DFT results

At the r²SCAN level, a neutral Ba interstitial in Ba3NiN2O (P4/mmm) (28-atom cell) shows a largest shift of a host atom of 1.315 Å.
At the PBEsol+DMFT level, a neutral carbon vacancy (Vac_C) in Zr₃VC₂ (P6₃/mmc, hexagonal) (36 atoms per supercell) (remark: not the ground state; doubtful: the cells may differ in a second way, such as a distortion that only some of them made, so their differences needn't come from the stated change) shows a largest lasting moment of a d shell in the paramagnet of 1.887 μB and a largest instantaneous moment of a d shell of 2.626 μB.
According to DD-RSH-CAM, RbGaP (C2/m) has a theoretical widest gap near the Fermi level of 1.222 eV and a theoretical gap between filled and empty levels of 1.222 eV.
At the SevenNet-l3i5 (machine-learned potential) level, K₂SnF₆ (potassium hexafluorostannate) (P3̄m1, trigonal) shows a volume of 16.5 Å³ per atom.
According to SOGGA, a neutral lanthanum vacancy (V_La) in La₃RhAg₂In₃ (P31m, trigonal) (supercell size: 27 atoms, reference: pure elements) (remark: doubtful: it includes the strain energy of another functional's geometry) has a formation energy of 3.11 eV.
According to HSE, Hf₂AlSi₂ (Immm, orthorhombic) has a theoretical band gap of 0.00 eV.
According to mBEEF, a neutral P-on-Cr antisite in CrPO5 (Cc) (28-atom cell) has a net spin moment of the cell of 3 μB and a largest spin moment on one atom of 1.272 μB.
According to r²SCAN, Ni substituting for Cr (site 1 of 2) in Cr2HfZrN4 (R3m) (1 in 8) has a density of states within about 0.4 eV of the Fermi level of 0.253 states/eV per atom, a spin polarisation near the Fermi level of -9.46 %, a net spin moment of the cell of 21.89 μB and a largest spin moment on one atom of 2.654 μB.